First-principles data

According to r²SCAN, Zn incorporated on the Mg sublattice (Zn(Mg)) in tetragonal Ga3Y4Mg in P4/mmm (1 of 4 replaced) has a lattice parameter along the a axis of 5.089 Å, a cell parameter along the c axis of 7.192 Å, a mean dopant-site bond length (CN = 8) of 3.055 Å and a change in average atomic volume of -1.096 %. According to r²SCAN, tetragonal RhIr2Cr in I4/mmm has a lattice parameter along the a axis of 3.799 Å and a cell parameter along the c axis of 7.572 Å. At the r²SCAN level, Zr6Pb2O in P4/mnc shows a lattice parameter along the a axis of 6.166 Å and a cell parameter along the c axis of 9.718 Å. According to r²SCAN, tetragonal La4Si2Sb in I-42d has a lattice parameter along the a axis of 9.493 Å and a cell parameter along the c axis of 9.438 Å. At the r²SCAN level, Hg substituting for Ag in Rb2AgFeF6 in Fm-3m (1 in 4) (remark: not the ground state) shows a lattice parameter along the a axis of 8.705 Å, a mean dopant-site bond length (CN = 6) of 2.436 Å and a change in average atomic volume of 2.061 %. At the GGA-PBEsol level, Mn substituting for Ti in Ti4Co7Ge6 in Im-3m (1 in 8) shows a lattice parameter along the a axis of 7.550 Å, a mean dopant-site bond length (CN = 12) of 2.672 Å and a change in average atomic volume of -0.369 %. According to HSE06, monoclinic Zn7CdS7Se in Pm has a lattice parameter along the a axis of 6.758 Å, a b lattice parameter of 3.886 Å and a cell parameter along the c axis of 12.79 Å. According to GGA-PBEsol, hexagonal FeBaO3 has a lattice parameter along the a axis of 5.575 Å and a cell parameter along the c axis of 13.56 Å.